First-principles data

compound	system	functional	remark	result
gaseous Rh(Me-amd)(CO)2	10 Pa in 100 Pa of N2, Me-amd: N,N'-dimethylacetamidinate	unimolecular rate theory on r²SCAN-D4//PBE0-D3(BJ)	the same calculation in ωB97M-V missed its lab check on main-group rates	log10 of the upper limit to the total single-step unimolecular decomposition rate in s⁻¹ at 400 °C -0.4
gaseous RhCl(CO)2	10 Pa in 100 Pa of N2	unimolecular rate theory on PBE0-D3(BJ)	the same calculation in ωB97M-V missed its lab check on main-group rates; faster routes may be missing	log10 of the upper limit to the total single-step unimolecular decomposition rate in s⁻¹ at 100 °C -13.1; log10 of the upper limit to the total single-step unimolecular decomposition rate in s⁻¹ at 200 °C -6.4; log10 of the upper limit to the total single-step unimolecular decomposition rate in s⁻¹ at 300 °C -2.0; log10 of the upper limit to the total single-step unimolecular decomposition rate in s⁻¹ at 400 °C 1.1